r2SCAN+U gives manganese scandium thorium oxide (MnScThO5) in P2_1/c, No. 14 an atomic volume of 12.2 Å^3/atom.
r2SCAN+U predicts that NaMnFe3W2O12 in R3, No. 146 has an atomic volume of 12.7 Å^3/atom.
DFT-r2SCAN predicts that VNi9In2 in P4/mmm has an atomic volume of 12.1 Å^3/atom.
DFT-r2SCAN gives strontium cobalt phosphide (Sr5CoP4) in P2_1, No. 4 an atomic volume of 28.8 Å^3/atom.